Calculated properties

ordered In0.125Al0.875N (space group Cm, monoclinic), molybdenum on the indium site, an ordered alloy | DD-RSH-CAM | maximum stable charge state: 3 e | lowest stable net charge: -1 e
elementary step *SiO → *O + *Si on the Si-terminated tetragonal WSi2(112) surface | r²SCAN+rVV10//rev-vdW-DF2 (remark: not checked against measurements; the surface itself rearranges) | reaction energy at infinite separation of the adsorbed species: -0.07 eV
a-HfO2 slab with 6.7 surface OH per nm², reaction [C2H5O]* + Ru(EtCp)2 → EtCp* + [C2H5O]Ru(EtCp) (Ru(EtCp)2 = bis(ethylcyclopentadienyl)ruthenium) at a full inhibitor layer of ethanol (bound by EtOH + OH* → C2H5O* + H2O; 5.9 per nm²), 1.19 nm² cell, gas at 10 Pa | transition-state theory on rev-vdW-DF2//r²SCAN+rVV10 (remark: not checked against measurements; an inhibitor lifts off the surface, over an unknown barrier; from a constrained structure, not a true saddle; one patch of a glass that a learned potential made; the final products' energy is unknown; with estimated vibrations) | log10 of the net turnover frequency in s⁻¹ at 150 °C, neglecting competing reactions: -51.0 | log10 of the net turnover frequency in s⁻¹ at 250 °C, neglecting competing reactions: -41.6 | log10 of the net turnover frequency in s⁻¹ at 350 °C, neglecting competing reactions: -35.2
free-standing (110) film of 14 cation layers cut from zinc blende (F-43m) ZnO, indexed on a 4.5 × 4.5 × 4.5 Å cell, bare | r²SCAN+rVV10 (remark: not checked against measurements) | average bond distance in metal layer 1 counting inward from the surface (mean of top and bottom): 1.876 Å | average bond distance in metal layer 2 counting inward from the surface (mean of top and bottom): 1.968 Å | average bond distance in metal layer 3 counting inward from the surface (mean of top and bottom): 1.972 Å | average bond distance in metal layer 4 counting inward from the surface (mean of top and bottom): 1.969 Å | average bond distance in metal layer 5 counting inward from the surface (mean of top and bottom): 1.968 Å | average bond distance in metal layer 6 counting inward from the surface (mean of top and bottom): 1.969 Å